Simulation summary

Within ωB97X-D3(BJ), gaseous SnF4(NCMe)⁻ (doublet, in loosely held pieces, anion of: (acetonitrile)tetrafluorotin) is found to have a shortest Sn-F distance of 1.955 Å and a Sn-N distance of 6.357 Å.